DFT results

WC predicts that orthorhombic TaZr2 (Cmmm, No. 65) (remark: doubtful: it includes the strain energy of another functional's geometry) has a formation energy per atom of 0.16 eV atom⁻¹.